First-principles data

When the (10-10) surface of HfZr2N3 [P-3m1] (8.3 Å film) is calculated with PBEsol, the density of states within about 0.2 eV of the Fermi energy is 0.508 states/eV per atom.
When trigonal ordered Ta$_{0.5}$Nb$_{0.5}$N(10$\bar{1}$0) surface [P$\bar{3}$m1] (film thickness 5.0 Å) is calculated with PBE, the density of states within about 0.2 eV of the Fermi energy is 0.596 states/eV per atom.
When a thin (001)-oriented layer of tantalum carbide (slab thickness of about 13 Å) is calculated with PBEsol, the density of states within about 0.2 eV of the Fermi energy is 0.279 states/eV per atom.
We ran PBEsol on tetragonal Ge$_{2}$NiPd$_{2}$Ru(100) surface [P4/nmm] (film thickness 3.6 Å) and found that its density of states within about 0.2 eV of the Fermi energy is 0.988 states/eV per atom.
We ran LDA on Ba2Sb [I4/mmm] and found that its density of states within about 0.2 eV of the Fermi energy is 0.528 states/eV per atom.
We ran WC on hexagonal BiPd(11$\bar{2}$0) surface [P6$_{3}$/mmc] (film thickness 6.5 Å) and found that its density of states within about 0.2 eV of the Fermi energy is 0.829 states/eV per atom.
When tetragonal PtZnZr$_{2}$(110) surface [P4mm] (film thickness 7.1 Å) is calculated with PBE, the density of states within about 0.2 eV of the Fermi energy is 0.797 states/eV per atom.
When an isolated sheet of monoclinic NbSSe$_{3}$W [Cm] (1 monolayer) is calculated with PBE+D3(BJ), the density of states within about 0.2 eV of the Fermi energy is 0.669 states/eV per atom.
When orthorhombic iron diantimonide(001) surface [Pnnm] (film thickness 6.2 Å) is calculated with PBEsol (remark: doubtful), the density of states within about 0.2 eV of the Fermi energy is 0.925 states/eV per atom.
We ran PBE on the (11-20) surface of GaAl3As4 [P-3m1] (7.5 Å film) and found that its density of states within about 0.2 eV of the Fermi energy is 0.268 states/eV per atom.
When aluminum(111) surface (film thickness 14.0 Å) is calculated with LDA, the density of states within about 0.2 eV of the Fermi energy is 0.466 states/eV per atom.
When a thin (100)-oriented layer of AgAlCu (slab thickness of about 8 Å) is calculated with LDA (remark: doubtful), the density of states within about 0.2 eV of the Fermi energy is 0.292 states/eV per atom.